Simulation summary

* uranyl chloride (space group Pnma, no. 62): r2SCAN static dielectric constant 9
* zircon-type thorium germanate: r2SCAN static dielectric constant 14
* CaLaMgTaO6 (space group Pc): r2SCAN static dielectric constant 24
* Na2PtS2 (space group Cmc21): r2SCAN static dielectric constant 10